Simulation summary

Q: What does r2SCAN+U+rVV10 give for monoclinic Br6CuScTl (C2)?
A: The mean Bader charge (Tl) is 0.73 e, the mean Bader charge (Cu) is 0.83 e, the mean Bader charge (Sc) is 1.92 e and the mean Bader charge (Br) is -0.58 e.

Q: What does DFT-r2SCAN give for orthorhombic Al2Ga3Zr (Cmmm)?
A: The mean Bader charge (Zr) is 1.16 e, the mean Bader charge (Ga) is -0.75 e and the mean Bader charge (Al) is 0.55 e.

Task: estimate the r2SCAN+rVV10 result for tetragonal Cl12PdRb4Sb (P4/mmm).
Answer: mean Bader charge (Rb) 0.88 e, mean Bader charge (Pd) 1.02 e, mean Bader charge (Sb) 1.99 e and mean Bader charge (Cl) -0.54 e

Q: What does r2SCAN+U give for tetragonal AmBCuO5Ra (P4bm)?
A: The mean Bader charge (Ra) is 1.63 e, the mean Bader charge (Cu) is 1.09 e, the mean Bader charge (Am) is 2.14 e, the mean Bader charge (B) is 2.40 e and the mean Bader charge (O) is -1.45 e.